Simulation summary

## HfTaW2Si4C8 (Cm, No. 8)
r²SCAN results
remark: doubtful: it includes the strain energy of another functional's geometry
alloy formation enthalpy from the P3m1 parent compounds HfWSi2C4 and TaWSi2C4: -1.959 meV atom⁻¹